First-principles data

BNB* dissociation to BN* + B* at the (10-15) surface of ruthenium by optB88-vdW//rev-vdW-DF2 (remark: not checked against measurements) => reaction energy at infinite separation of the adsorbed species -0.24 eV
Br–Si bond scission of SiBr* to Br* + Si* over Mo(110) by optB88-vdW//rev-vdW-DF2 (remark: not checked against measurements) => reaction energy at infinite separation of the adsorbed species -1.01 eV